Formula & Symmetry & Method & Result & experimental value \\
\hline
ZnCoTe2O6 & P2_1, No. 4 & r²SCAN+U & calculated smallest direct gap 3.23 eV & - \\
CsAuO2 & Cmcm, No. 63 & HSE & calculated smallest direct gap 3.65 eV; calculated Eg^SOC 3.37 eV & - \\
Cs2PtXe2 & I-42d, No. 122 & HSE & calculated smallest direct gap 1.68 eV & - \\
Y2Mg6S9 & C2/m, No. 12 & HSE & calculated smallest direct gap 2.98 eV; theoretical density 3.00 g/cm³ & - \\
SrCdSnO4 & P2_1/c, No. 14 & r²SCAN & calculated smallest direct gap 2.02 eV & - \\
Bi2ThO3Se2 & P4/nmm, No. 129 & HSE & calculated smallest direct gap 1.19 eV & - \\
Ga6P7H3 & R3, No. 146 & HSE & calculated smallest direct gap 2.78 eV & - \\
Cu2SnBr2F4 & I4/mmm, No. 139 & HSE & calculated smallest direct gap 0.37 eV & - \\
RbBiClF6 & Cm, No. 8 & HSE & calculated smallest direct gap 2.92 eV & - \\
AgInS2 & P3m1, No. 156 & r²SCAN+rVV10 & calculated smallest direct gap 1.49 eV & AgInS2 (chalcopyrite, I-42d): band gap = 1.9 eV (direct, at unspecified low temperature, electroreflectance) \\
BiB3O6 & C2, No. 5 & HSE & calculated smallest direct gap 5.83 eV & - \\
NaLi2F3 & Cmc2_1, No. 36 & HSE & calculated smallest direct gap 8.78 eV; theoretical density 2.24 g/cm³; energy above the convex hull of competing phases 22 meV per atom & - \\